Calculated properties

Calculations on an O atom (bonded to 1 Ga and 3 Zn; 3.44 Å from the defect) at an O vacancy holding one H (charge +1; as H on metal; the missing O was bonded to 4 Zn; nearest metals Zn at 1.7 Å, Zn at 2.0 Å, Zn at 2.2 Å, Zn at 2.7 Å and Zn at 3.2 Å) in amorphous oxide of Ga and Zn in the atomic ratio 1:2 with DFT (r2SCAN) (remark: not checked against measurements; a learned potential made the glass; without the cell's charged background, about 0.2 eV higher per unit of positive charge; with the core hole its sign may differ) yield an O 1s binding energy shift in the initial-state approximation, relative to the O mean in the pristine film of 0.26 eV and an initial-state O 1s core-level binding energy shift relative to the same atom in the defect-free structure of -0.05 eV. Calculations on the surface reaction Hf(NH3)I2(ads) → Hf(NH2)(HI)I(ads) on HfN(100) with Hf/N termination with harmonic transition-state theory on RPBE//rev-vdW-DF2 (remark: only an estimate, as no saddle converged) yield a log10(k_f/s⁻¹) at 200 °C of -1.2, a log10(k_f/s⁻¹) at 300 °C of 1.3, a log10(k_f/s⁻¹) at 400 °C of 3.0 and a common logarithm of the rate constant of the back reaction in s⁻¹ at 300 °C of 11.9. With PBEsol ΔSCF on r²SCAN+rVV10 geometries, we obtain for a surface Al atom (bonded to 4 O, and to O of the adsorbate; 0.7 Å below the adsorbate-free surface's top heavy atom) beside intact adsorbed acetic acid on hydroxylated α-Al2O3(1-102), with 4.1 terminal OH and 4.1 bridging OH per nm² (coverage 0.82 per nm²) (remark: its calibration, in a metal, may not carry over; a bond of the surface opens) an Al 2p3/2 core-level binding energy (CLBE, from the surface's pre-adsorption vacuum level, aligned to one measured peak) of 79.44 eV. Calculations on the aqueous conversion of [La(C6H4O2)(OH)(H2O)4] (pentagonal bipyramidal, singlet, ligand bound by 2 phenolic O) to [La(C6H4O2)(OH)(H2O)5] (dodecahedral, singlet, ligand bound by 2 phenolic O) (balanced by liquid water; ligand, in any protonation state: catecholate) with ωB97M-V/SMD//B3LYP-D4 with 12 explicit outer waters and a learned potential's vibrations (remark: not checked against measurements; unsure by about 10 kJ/mol) yield a standard Gibbs energy change (ΔG°, 25 °C) of 5.0 kJ mol⁻¹. Calculations on beryllium and tin co-doped GaN, rocksalt phase, at 4.17% and 4.17% of the cation sites, respectively (stress-free, one quasi-random Ga44Be2Sn2N48 cell) with HSE06 on r²SCAN+rVV10 geometries (remark: this method missed its lab check) yield a calculated band-gap energy (counting any defect levels) of 1.94 eV. With LAK on r²SCAN geometries, we obtain for Zn2SnO4 (P4122) with Zr replacing 12.5% of the Zn atoms, i.e. 3.1×10²¹ Zr atoms per cm³ (periodic array of neutral dopants, site beside 4 O, at the undoped r2SCAN lattice, site symmetry 1, no spin-orbit coupling) (remark: not checked against measurements; the host is distorted throughout the cell; another form is close in energy, and other methods may prefer it; one dopant per cell can't show mixed charge states) a ratio of free-carrier concentration in the host bands to dopant concentration of 0.00. With binary-encounter-Bethe (BEB) theory on Hartree-Fock orbitals with an ωB97M-V threshold, we obtain for gaseous SbHBr2 (name: dibromohydridoantimony) (remark: this method missed its lab check) a peak value of the total electron ionisation cross-section Q_ion of 12.7 Å². Calculations on P replacing O in wurtzite zinc oxide (net spin 1 μB at charge +4 and 0 μB at charge +3) with DFT (r2SCAN) (remark: it has rearranged away from the named sites; one charge is never the lowest (negative U); the same atoms are lower as another defect; an unsure charge correction; one vibration describes it poorly; one charge would lose its carrier to a band; from an extrapolated curve; such barriers missed their lab check, and real ones can be far lower) yield a ΔE_b for electron capture, q = +4 (classical, from potential energy curves along the configuration coordinate) of 0.15 eV.